DFT results

DFT-r2SCAN predicts that YbHg₂ (space group P6/mmm) has a length of lattice vector a of 4.914 angstrom, a lattice constant c of 3.474 angstrom, a ρ of 13.12 g/cm³, an average distance from each atom to its closest neighbor of 3.001 angstrom and a smallest interatomic separation of 2.837 angstrom.